According to r²SCAN, a tantalum substitutional on aluminum in magnesium aluminate spinel (remark: the spin is unsure) has a local magnetic moment on the Ta atom in charge state -1, within its PAW sphere of 1.80 μ_B.